Formula & Symmetry & Theory & Result \\
\hline
MgAg6Ge & P4/mmm & DFT (r2SCAN) & mean atomic volume 17.4 Å3/atom \\
SrIn2CrF8 & No. 2 & r2SCAN+U & effective density of states for holes at T = 300 K 6.8e+20 cm^-3; energy separation to the next valence band of the same spin 0.43 eV; depth of the opposite-spin valence-band top below the VBM 0.94 eV \\
InCrTaO6 & P42nm & r2SCAN+U & magnetic Curie temperature 20 K; magnetic ordering temperature in the mean-field approximation 27 K; paramagnetic Curie–Weiss temperature 27 K; spin-wave bandwidth 12 meV; spin-wave stiffness 30 meV Å²; exchange stiffness parameter 0.23 pJ/m \\
BaMnCl4 & No. 141 & r2SCAN+U+rVV10 & mean Mn spin magnetic moment including the spin polarization it induces 5 μ_B \\
La2PdAu3Al4 & P-4m2 & DFT (r2SCAN) & free-carrier plasma energy without interband screening 4.21 eV; minimum Drude plasma frequency over polarization directions 2.45 eV; ħω of the lowest plasmon 12.35 eV; −Re(ε)/Im(ε) at a wavelength of 633 nm 0.36; solar absorptance of an opaque sample 38 %; luminous transmittance T_lum for a 10 nm thin film 32 % \\
Au8Al2Sn & No. 12 & DFT (r2SCAN) & tin 5p occupation number per atom 2.8; occupied Sn 5p band center relative to the Fermi level -3.91 eV \\
K3TlCl6 & No. 14 & r2SCAN+rVV10 & electron DOS effective mass 1.6 m_e; electron effective density of states (Nc) at 300 K 4.9e+19 cm^-3; E_CB2 − E_CB1 0.04 eV; hole effective mass mp* 14 m_e; mdh* 15 m_e; effective density of states for holes at T = 300 K 1.4e+21 cm^-3 \\
LiMn2O2(PO4)2 & No. 1 & r2SCAN+U & distance between the nearest phosphorus and oxygen atoms 1.53 Å; distance between the nearest manganese and oxygen atoms 1.81 Å; distance between the nearest lithium and oxygen atoms 1.91 Å \\
Na5AgCl6 & No. 12 & DFT (r2SCAN) & hole effective mass at 6° from [101] 2.2 m_e; mh* (∥ b) 7.3 m_e; hole effective mass at 6° from [10−1] 35 m_e \\
lutetium scandate & No. 62 & DFT (r2SCAN) & B/G 2.05; compressional wave velocity 6.33 km s⁻¹; shear wave velocity 3.44 km s⁻¹; average acoustic velocity 3.84 km s⁻¹; Debye temperature 501 K; minimum lattice thermal conductivity κ_min 1.4 W/mK \\
YScCu2Sn2 & No. 156 & hybrid DFT (HSE06) & calculated band gap with SOC 0.00 eV \\
ScZrCoCu & No. 216 & DFT (r2SCAN) & scandium 3d occupation number per atom 1.9; occupied Sc 3d band center relative to the Fermi level -1.95 eV; zirconium 4d occupation number per atom 3.3; occupied Zr 4d band center relative to the Fermi level -2.10 eV; cobalt 3d occupation number per atom 7.8; occupied Co 3d band center relative to the Fermi level -2.14 eV \\